Simulation summary

At the PBEsol at r²SCAN's lattice level, Cu on Zn's site next to Na on Zn's site in wurtzite ZnO (space group P63mc) (charge -1, Cs symmetry) shows a mean distance from Na to 4 O neighbours (for the defect's Na) of 2.203 Å.